Simulation summary

formula	space group	system	functional	surface energy [J/m²]
MgZrPd2	Fm-3m	(110) surface, 9.2 Å film	r2SCAN	1.41
Cs2PdH4	P42/mnm, no. 136	(100) face, 15.3-Å-thick slab	MACE-MPA-0 (machine-learned potential)	0.26